{"formula": "Cs4Na4Po3Te", "sg": "I4mm, No. 107", "xc": "r2SCAN", "E_form [eV atom⁻¹]": -1.14}
{"formula": "Na2LiTaS4", "sg": "P-42m, No. 111", "xc": "r2SCAN", "E_form [eV atom⁻¹]": -1.33}